Formula	Symmetry	Case	Method	Remark	Result
amorphous In-Zn-O with In:Zn = 1:1	-	Zn atom (with a share of the trapped electrons; neighbours O at 2.02, 2.02 and 2.05 Å; nearest metal In at 2.71 Å; 1.7 Å from the defect) at an O vacancy (charge 0; the missing O was bonded to 2 In and 3 Zn; nearest metals Zn at 1.7 Å, In at 2.0 Å, Zn at 2.2 Å, Zn at 2.6 Å and In at 2.6 Å)	r²SCAN	such values missed their lab check; a learned potential made the glass	quadrupole coupling C_Q of ⁶⁷Zn 14.3 MHz; field-gradient asymmetry η 0.71
gaseous Zr(NH2)3(NMe2)	-	name: triamido(dimethylamido)zirconium	ωB97M-V//ωB97X-D3(BJ)	-	change in the cation's energy on relaxing from the neutral's geometry -0.92 eV
WN	Pm-3m	aluminum incorporated on the nitrogen sublattice	optB86b-vdW on r²SCAN geometries	not checked against measurements	solution energy (against bulk Al and N2) 1.34 eV
Si(111) with every top Si atom bearing a single H	-	etch step (*Si)GeH2F + HF(g) → *SiH + GeH2F2(g) (HF breaking the last Ge-Si back bond), surface area of 1.15 nm² per cell	transition-state theory on r²SCAN+rVV10	this method missed its lab check on barriers	log10 of the rate of crossing the barrier in s⁻¹ (from the gas at 1 Torr, per free site, 25 °C) -18.9; log10 of the rate of crossing the barrier in s⁻¹ (from the gas at 1 Torr, per free site, 250 °C) -9.7; log10 of the rate of crossing the barrier in s⁻¹ (from the gas at 1 Torr, per free site, 600 °C) -4.7; log10 of the rate constant of crossing the barrier in s⁻¹ (from the adsorbed state, 25 °C) -15.6; log10 of the rate constant of crossing the barrier in s⁻¹ (from the adsorbed state, 250 °C) -3.8; log10 of the rate constant of crossing the barrier in s⁻¹ (from the adsorbed state, 600 °C) 2.5
K single atom on pristine 1T-phase TiS₂ monolayer, free-standing	-	adatom binding site, substrate supercell of 48 atoms	r²SCAN+rVV10	-	work function (on the atom's side) 4.29 eV
the reaction NO* → N* + O* on Si-terminated tetragonal WSi2(112)	-	-	optB88-vdW//rev-vdW-DF2	not checked against measurements; the surface itself rearranges	reaction energy (each species adsorbed separately) -2.69 eV
the aqueous cleavage of the Si-O bond of Si(OSiH3)F2-OSiH3 (a cluster model of SiO2) by two HF	-	3 further explicit waters, etchant at 1 mol/L, its parts already together, associative path	LC-ωPBE-D3(BJ)/SMD//B3LYP-D4	this method missed its lab check; the change with temperature is unreliable	log10 of the Eyring rate per bond in s⁻¹ (80 °C, 1 mol/L of preassociated etchant) 3.0
an isolated pair of neutral Ca and Ge atoms	-	lowest electronic state found	scalar-relativistic r²SCAN	-	energy of the next electron configuration found above the lowest (0.2 Å apart) 0.93 eV; energy of the next electron configuration found above the lowest (0.25 Å apart) 0.26 eV; energy of the next electron configuration found above the lowest (0.3 Å apart) 0.92 eV; energy of the next electron configuration found above the lowest (0.35 Å apart) 0.91 eV; energy of the next electron configuration found above the lowest (0.4 Å apart) 0.95 eV; energy of the next electron configuration found above the lowest (0.45 Å apart) 0.31 eV
Si₃N₄ (amorphous, surface NH₂: 4.3 nm⁻², surface NH: 4.3 nm⁻²)	-	etch step (*N)3Si(NH2) + HF(g) + H2O(g) → (*N)2SiF(NH2) + *NH + H2O(g) (HF breaking the Si-N back bond, with H2O as the proton's relay), Si site, reactant r(Si-N) = 1.72, 1.75, 1.77, 1.77 Å, rupture of the 1.77 Å bond, A_cell = 1.16 nm²	r²SCAN+rVV10	one patch of a glass that a learned potential made; one site of one small amorphous model; the surface is metastable, as it has a lower form	zero-point correction to the activation barrier (from the adsorbed state) 0.01 eV; zero-point correction to the transition-state energy (relative to the separated reactants) 0.21 eV; zero-point correction to the co-adsorption energy of both molecules before reaction 0.20 eV
rock salt Ga0.75Sc0.25N with In on 16.7% of the cation sites	-	stress-free, one quasi-random Ga28Sc12In8N48 cell	r²SCAN+rVV10	-	effective coordination number of N 5.8; mean bond length of N 2.172 Å
TiO₂ (anatase, 8 f.u.) with Mg on 1 of the Ti sites and F on 2 of the O sites	-	lowest-energy configuration found, zero stress, space group Cm, ideal anatase axes with a ≤ b	DFT-LDA	not checked against measurements	lattice constant a 3.738 Å; lattice constant b 3.806 Å; lattice constant c 9.438 Å; volume per formula unit 33.56 Å³
gas-phase NbF₅(CO) fragmentation yielding NbF₅ and CO	-	-	r²SCAN-D4//ωB97X-D3(BJ)	not checked against measurements	bond dissociation energy at 0 K 0.34 eV
bare tetragonal SrTiO3(001), TiO2-ended	-	etch step *Ti + *OH + HF(g) → *Ti-F + H2O(g) (HF turning OH into H2O, with its F going to Ti; once the site has reacted with 1 HF), 1.21 nm² cell	rev-vdW-DF2//r²SCAN+rVV10	not checked against measurements; no saddle was found; the barrier from the intact adsorbed state is unknown	overall barrier (largest rise from any state to a later one, desorption included) 0.43 eV
gas-phase ligand exchange MoH2Cp2 + AlI3 → MoHCp2I + AlHI2	-	-	ωB97M-V//ωB97X-D3(BJ)	not checked against measurements	reaction enthalpy at 298 K 50.2 kJ/mol; Gibbs energy of reaction at 100 °C and 1 bar 46.1 kJ/mol; Gibbs energy of reaction at 200 °C and 1 bar 44.9 kJ/mol; Gibbs energy of reaction at 300 °C and 1 bar 43.6 kJ/mol; Gibbs energy of reaction at 400 °C and 1 bar 42.3 kJ/mol
one Cr atom on free-standing monolayer 1H-MoS2 with two neighbouring empty S columns	-	where it lands	r²SCAN+rVV10	-	Bader charge of Cr 0.76 e; Hirshfeld moment of Cr 4.10 μB; net spin moment 4 μB; shortest Cr-S distance 2.55 Å; shortest Cr-Mo distance 2.65 Å
gas-phase reaction ZnMe(NiPr2) → ZnHMe + iPrN=CMe2	-	-	ωB97M(2)//PBE0-D3(BJ)	not checked against measurements	reaction enthalpy at 298 K 98.6 kJ/mol
the reaction Al(dmap)* → Al* + dmap* on Cu(111)	-	dmap: 1-dimethylamino-2-propoxide	harmonic transition-state theory on optB88-vdW//rev-vdW-DF2	the same calculation in rev-vdW-DF2 missed its lab check on barriers; the saddle has no imaginary mode on a rigid slab; DFT didn't follow the whole path	log10 of the forward rate constant in s⁻¹ (200 °C) -9.0; log10 of the forward rate constant in s⁻¹ (300 °C) -5.3; log10 of the forward rate constant in s⁻¹ (400 °C) -2.7; log10 of the backward rate constant in s⁻¹ (300 °C, per site at unit coverages) 10.3
rutile-type TiO₂ with 1 In on the Ti sublattice and 1 Cl on the O sublattice per 8-formula-unit cell	-	most stable configuration found, cell and ions fully relaxed, Cm symmetry, ideal rutile axes (a ≤ b)	GGA-PBEsol	the same calculation in r2SCAN+rVV10 missed its lab check; the cell is polar, so this may be a frozen ferroelectric's response; undoped rutile TiO2 comes out much too soft	soft-mode frequency along a 49 cm-1; soft-mode frequency along b 49 cm-1; soft-mode frequency along c 222 cm-1; soft-mode share of the ionic permittivity along a 0.36; soft-mode share of the ionic permittivity along b 0.29; soft-mode share of the ionic permittivity along c 0.14
gas-phase reaction Hf(NEt2)4 + NH3 → Hf(NH2)(NEt2)3 + HNEt2	-	-	ωB97M(2)//PBE0-D3(BJ)	not checked against measurements	reaction enthalpy at 298 K 6.0 kJ/mol
clean Ru(0001) surface	-	band of the Hf-Cl stretch of Cl bonded to Hf (one mode per cell) at the reacting site after the step HfCl4 → HfCl3* + Cl*, in-plane cell area of 1.0 nm²	GGA-PBEsol	such values missed their lab check in r2SCAN+rVV10; the product may have lower forms	harmonic wavenumber 368 cm-1
gas-phase dissociative electron attachment e⁻ + Sn(OH)(dmap) → Sn(dmap) + OH⁻	-	dmap: 1-dimethylamino-2-propoxo	r²SCAN-D4//ωB97X-D3(BJ)	not checked against measurements	thermochemical threshold energy at 0 K 2.45 eV
HfO₂	Pca2₁	diffusion of interstitial nickel, path: the lowest for long-range travel along one line, charge 0	HSE	not checked against measurements	lowest principal value of the saddle's elastic dipole less the ground state's orientation average (positive if it expands the crystal) -0.3 eV; middle principal value of the saddle's elastic dipole less the ground state's orientation average (positive if it expands the crystal) 3.9 eV; highest principal value of the saddle's elastic dipole less the ground state's orientation average (positive if it expands the crystal) 16.4 eV
perovskite SrTiO3 with 1 La for Sr and 1 Na for Sr in 4 formula units	-	lowest arrangement found, stress-free, space group P1, pseudocubic axes a ≤ b ≤ c, single domain at 0 K and fixed strain	GGA-PBEsol	the same calculation in r2SCAN+rVV10 missed its lab check; a very soft mode makes the permittivity uncertain along one axis; functionals disagree over twofold along one direction; functionals disagree on how polar it is; the soft mode is very sensitive to the pseudopotentials; the cell is polar, so this may be a frozen ferroelectric's response; omits the quantum motion that keeps real SrTiO3 non-polar	lowest principal static permittivity 181; middle principal static permittivity 299; highest principal static permittivity 1050
zincblende ZnO with 25% Mg cation substitution	-	no applied stress, one SQS realization with cell contents Zn₃₆Mg₁₂O₄₈	r²SCAN+rVV10	-	mean Bader charge of Zn 1.27 e; mean Bader charge of Mg 1.73 e; mean Bader charge of O -1.39 e